Crystal, Space group, Theory, Formation enthalpy [eV atom⁻¹]
Ti2TaRu3, Cmmm, DFT (PBEsol), -0.61